Calculated properties

According to Boltzmann equation in r2SCAN+U, NdCr$_{19}$O$_{48}$ [R3, No. 146] (temperature: 150) (remark: without scattering by spins) has an orientation-averaged phonon thermal conductivity at T = 150 K from r²SCAN+U Boltzmann transport calculations of 1.23 W/m-K, a κ$_{lat}$ along the lowest-conductivity axis (T = 150 K, BTE, r²SCAN+U) of 1.03 W/m-K and a κ$_L$,max/κ$_L$,min at 150 K from the r²SCAN+U phonon BTE of 1.30.